{"formula": "(0001) Co6Fe surface", "sg": "R-3, No. 148", "xc": "RPBE", "N adsorption energy (RPBE) [eV]": -0.27}
{"formula": "La3Ir2Cu", "sg": "Pnma", "xc": "RPBE", "N adsorption energy (RPBE) [eV]": -1.06}